Simulation summary

PBE+D3(BJ) predicts that monoclinic Mo3ReS5Se3 (space group Cm) ((100)-plane biaxial strain: -2.4%) has a D(E) averaged from about 0.4 eV below to about 0.4 eV above EF of 0.247 states/eV per atom, a strain energy of 15.52 meV/atom and a direction-averaged in-plane stress σip (positive for tension) of -5.420 GPa.